Calculated properties

r²SCAN+rVV10 shifted to the HSE06 gap predicts that TlInSn2Br6 (space group R3, no. 146) has a refractive index at 589 nm (across c) of 2.43 and a refractive index at 589 nm (along c) of 2.40.
r²SCAN predicts that Na2ZnGe2S6 (space group Cc, no. 9) has a formation energy of -0.85 eV/atom.
HSE predicts that CaMn4S8 (space group R-3m, no. 166) has a theoretical band gap of 0.00 eV.
r²SCAN + spin-orbit coupling predicts that Y3Sb5O12 (space group I-43m, no. 217) has a valence spin splitting of 0.00 meV, a conduction spin splitting of 17 meV and a conduction spin splitting coefficient α of 0.19 eV Å.
r²SCAN predicts that CeGdPt6 (space group P4/mmm, no. 123) has a formation energy of -1.02 eV/atom.
r²SCAN+rVV10 gives In3Se (space group Cmmm, no. 65) a field gradient Vzz (Se) of -11.3 ×10²¹ V/m² and a field gradient's asymmetry (Se) of 0.66.
r²SCAN predicts that Zr2Mn3Ge (space group P63/mmc) has a nearest neighbours (Mn–Mn) of 2.58 Å, a nearest neighbours (Mn–Ge) of 2.60 Å and a nearest neighbours (Zr–Mn) of 2.94 Å.
r²SCAN+rVV10 gives PdHfTe2 (space group P21/c, no. 14) an electrons per atom (filled shells, Pd 4d) of 9.2, a band centre from the valence band top (filled shells, Pd 4d) of -3.55 eV, an electrons per atom (filled shells, Hf 5d) of 2.9, a band centre from the valence band top (filled shells, Hf 5d) of -3.01 eV, an electrons per atom (filled shells, Te 5s) of 1.8 and a band centre from the valence band top (filled shells, Te 5s) of -11.35 eV.